Simulation summary

When RbCdBiBr₂Cl₄ (space group C2) is calculated with DFT (r2SCAN) (remark: doubtful), the CBM effective mass is 1.13 m₀. When a 2D slab of Te₂Se (space group P6₃mc) (2 layers thick) is calculated with DFT (LDA), the CBM effective mass is 0.08 m₀. When PbCdOCl2 (space group P21/c) is calculated with DFT (r2SCAN), the CBM effective mass is 0.76 m₀. When Rb₃TlTa₂S₂Br₁₀ (space group Pmm2) is calculated with DFT-PBEsol, the CBM effective mass is 1.04 m₀.